HSE06-D3(BJ)//r2SCAN+rVV10 gives the reaction Ge-H* + BCl3 → Ge-Cl* + BHCl2 (ligand's swap with surface hydrogen) on H-covered Ge(100)-(2×1) at 1 ML (one H per dimer atom) (1.28 nm² supercell) (remark: not checked against measurements) an energy of adsorption before reaction, with negative values for bound states of -0.42 eV, a net reaction energy including product desorption, from separated reactants to separated products of -0.13 eV, a reaction energy from separated reactants to adsorbed products, before desorption of -0.51 eV and an E_des (product) of 0.38 eV.